1. 27R-silicon carbide, -1.5% uniaxial strain along [1-100]: GW (G0W0@r2SCAN) calculated band gap 2.65 eV [experiment: unstrained SiC (4H, P63mc): band gap = 3.3 eV (indirect)]
2. CuTlSe2 (I-42d): mBJ calculated band gap 0.00 eV
3. trigonal AlN₃Sc₂ (No. 164): WC calculated band gap 0.31 eV
4. W2Ta (Cmmm): HSEsol calculated band gap 0.00 eV